{"compound": "Cs₂Y₂S₃Te (11-20)", "space_group": "P3m1, No. 156", "system": "t_film = 10.3 Å", "method": "PBEsol", "ionization energy [eV]": 3.67}
{"compound": "Ba₂CuF₆", "space_group": "Cmce, No. 64", "system": "neutral V_F center (3-fold site), 36-atom host supercell", "method": "PBEsol", "net spin moment of the cell [μB]": 3, "largest spin moment on one atom [μB]": 0.581}